Simulation summary

## Cl-doped bcc Mo Σ75 (3 -4 0)/(2 -11 10) 52.2° asymmetric GB, energetically lowest configuration sampled, 5.37 solute atoms per square nanometre
PBEsol + Landauer transport results
remark: the same calculation in r2SCAN missed its lab check on pure metals' clean boundaries; the solute changed the boundary's structure; a lower structure may exist; may not be converged
segregation-induced change in GB specific resistance: 0.477 fΩ m²
AR: 1.38 fΩ m²
1 − T̄ for electrons incident from the (3 -4 0) grain (T̄ = mean transmission probability): 63.0 %
1 − T̄ for electrons incident from the (2 -11 10) grain (T̄ = mean transmission probability): 62.4 %
conductance per area from the Landauer formula: 0.4533 ×10¹⁵ S/m²

## Si at the symmetric (11-23)[1-100] tilt GB in Ru (hcp), solute in place of Ru, solute density per area 1.21 nm⁻²
r2SCAN + Landauer transport results
remark: this method missed its lab check on pure metals' clean boundaries; may not be converged
segregation-induced change in GB specific resistance: 0.021 fΩ m²
AR: 0.670 fΩ m²
mean electron reflectance: 53.9 %
conductance per area from the Landauer formula: 0.8038 ×10¹⁵ S/m²

## B at the Σ9 symmetric tilt GB in fcc Cu with boundary plane (221) and tilt axis [1-10], solute in interstitial positions, 5.21 per nm² of boundary area
r2SCAN + Landauer transport results
remark: this method missed its lab check on pure metals' clean boundaries; may not be converged
segregation-induced change in GB specific resistance: 0.063 fΩ m²
AR: 0.312 fΩ m²
mean electron reflectance: 26.2 %
conductance per area from the Landauer formula: 0.8404 ×10¹⁵ S/m²